Calculated properties

## LaRhNiSi2 [I-4m2], (100) surface, 8.1 Å film
DFT-LDA results
average DOS within approximately ±0.2 eV of the Fermi level: 0.542 states/eV per atom

## PtScMg [Pnma], (001) surface, 8.3 Å film
HSE results
average DOS within approximately ±0.2 eV of the Fermi level: 0.452 states/eV per atom

## NbPtSi [Pnma], (001) surface, 7.4 Å film
GGA-PBEsol results
average DOS within approximately ±0.2 eV of the Fermi level: 0.780 states/eV per atom

## NbZrHf2N4 [P-6m2], (11-20) surface, 4.6 Å film
r2SCAN+SOC results
average DOS within approximately ±0.2 eV of the Fermi level: 0.646 states/eV per atom

## Ni3C [P6_322]
r2SCAN+rVV10 results
average DOS within approximately ±0.2 eV of the Fermi level: 0.618 states/eV per atom

## MgZrZn2, (110) film, about 12 Å thick
GGA-PBEsol results
average DOS within approximately ±0.2 eV of the Fermi level: 0.552 states/eV per atom

## Pt3Rh5 [P4/mmm], (110) surface, 9.6 Å film
GGA-PBEsol results
remark: doubtful
average DOS within approximately ±0.2 eV of the Fermi level: 1.715 states/eV per atom

## HfSc4N4 [R-3m], (10-11) surface, 5.5 Å film
GGA-PBEsol results
average DOS within approximately ±0.2 eV of the Fermi level: 0.725 states/eV per atom

## ordered Zr2Ge0.5Si0.5 [P4/mcc], (101) surface, 8.3 Å film
r2SCAN+SOC results
average DOS within approximately ±0.2 eV of the Fermi level: 0.751 states/eV per atom

## Ir2Ca3B [C2/c], (110) surface, 12.2 Å film
GGA-PBEsol results
average DOS within approximately ±0.2 eV of the Fermi level: 0.411 states/eV per atom

## Ru3Ta2 [I4/mmm], (110) surface, 4.5 Å film
DFT-LDA results
remark: doubtful
average DOS within approximately ±0.2 eV of the Fermi level: 0.856 states/eV per atom

## VTiC [R3m], (11-20) surface, 4.5 Å film
v2-sregTM results
average DOS within approximately ±0.2 eV of the Fermi level: 0.913 states/eV per atom

## CaLa2Te3 [P-3m1], (10-10) surface, 7.8 Å film
DFT-LDA results
average DOS within approximately ±0.2 eV of the Fermi level: 1.012 states/eV per atom

## Pb2Pd, thin film exposing the (100) face, about 14 Å thick, with Sn for the outermost Pb
r2SCAN+SOC results
remark: doubtful
average DOS within approximately ±0.2 eV of the Fermi level: 0.544 states/eV per atom

## IrB [Cmcm], (100) surface, 10.1 Å film
HSE results
average DOS within approximately ±0.2 eV of the Fermi level: 0.190 states/eV per atom

## ordered FeGe0.5Si0.5 [P4/mmm]
r²SCAN results
average DOS within approximately ±0.2 eV of the Fermi level: 0.185 states/eV per atom
Hill-averaged shear modulus G_H: 78.85 GPa
Young's modulus (Voigt–Reuss–Hill average): 212.6 GPa
C11: 433.2 GPa
C12: 131.1 GPa
C13: 141.5 GPa